tetragonal CsLiCdS2 (cesium lithium cadmium sulfide) (#119) by GGA-PBEsol -> elastic Debye temperature 226.3 K